formula  system  functional  remark  ¹⁷O quadrupole coupling C_Q (eQV_zz/h) [MHz]  quadrupolar asymmetry
amorphous InGaZnO₄ (a-InGaZnO₄)  O atom (bonded to 1 In and 2 Ga; 2.78 Å from the defect) at an O vacancy holding two H (charge 0; as two H on metals; the missing O was bonded to 3 In and 1 Zn; nearest metals Zn at 1.9 Å, In at 2.2 Å, In at 2.2 Å, In at 2.3 Å and Zn at 3.0 Å)  DFT (r2SCAN)  such values missed their lab check; a learned potential made the glass  3.37  0.82